Calculated properties

PBE+D3(BJ) gives tetragonal O2SnZn (space group P4mm, No. 99) (remark: doubtful) a harmonic mean of the directional hole effective masses of 1.086 m_e.

revPBE+D3(BJ) predicts that tetragonal Cd2PbSSe2 (space group I-4m2, No. 119) has a heat of formation of -0.5 eV per atom.

PBEsol predicts that orthorhombic lutetium tantalate (LuTaO4) (space group Cmmm, No. 65) (remark: doubtful) has an effective mass of electrons of 0.88 m_e.

PBEsol predicts that monoclinic Al4GaInN6 (space group Cm, No. 8) has a heat of formation of -1.1 eV per atom.

PBE+U gives orthorhombic MnO4Sb (space group C222_1, No. 20) an atomic volume of 13 Å3/atom.

r²SCAN predicts that tetragonal AlV2 (space group P4_2/mnm, No. 136) (-2.4% (001) biaxial strain) has an atomic volume of 13 Å3/atom.

r²SCAN gives orthorhombic ordered Hf0.8Ti0.2C (space group Immm, No. 71) (-1.6% (100) biaxial strain) an atomic volume of 12 Å3/atom.

PBEsol gives orthorhombic FeMnNi2 (space group Pmmm, No. 47) (-1.2% (001) biaxial strain) a density of states within about 0.4 eV of the Fermi energy of 0.967 states/eV per atom, a largest atomic spin magnetic moment of 2.676 Bohr magnetons, a ΔE vs. the undeformed cell of 4.320 meV atom⁻¹ and a half-trace of the in-plane stress tensor (compression negative) of -5.415 GPa.

r²SCAN predicts that a freestanding sheet of Hf2Se6Zr has an ionization potential of 5.8 eV.

SevenNet-l3i5 (machine-learned potential) predicts that Mg2Ni3Ga (space group R-3m) (+3% uniaxial strain along [1-100]) has an atomic volume of 14 Å3/atom.

PBE+D3(BJ) gives trigonal ordered TiS1.5Se0.5 (space group P3m1, No. 156) an atomic volume of 19 Å3/atom.

PBEsol predicts that Pb3ZrTi2O9 (space group Cmmm) (at 4 GPa) has an atomic volume of 13 Å3/atom.